Simulation summary

With GFN1-xTB (tight binding), we obtain for MgGa4O7 (C2/c, #15) a V/N of 13 Å3/atom.
Calculations on Zr6CO2 (P-31m, #162) with PBEsol yield a V/N of 16 Å3/atom.
With HISS, we obtain for Zr2V3Mn (R-3m) a V/N of 16 Å3/atom.
With GFN1-xTB (tight binding), we obtain for Ga3AlP2As2 (Pmm2, #25) (external pressure of 1 GPa) a V/N of 22 Å3/atom.
With r2SCAN+SOC, we obtain for Mo2Ru3Al (Cmmm, #65) a V/N of 14 Å3/atom.
Calculations on TiZrCGe (P-6m2) with TM yield a V/N of 15 Å3/atom.
With GFN1-xTB (tight binding), we obtain for AlB3N4 (Cm, #8) (remark: doubtful: it relaxed to a cell whose proportions differ from the given one's by over 8%) a V/N of 9 Å3/atom.
Calculations on ZrAl2Ge (I4/mmm) with r2SCAN+rVV10 yield a V/N of 17 Å3/atom.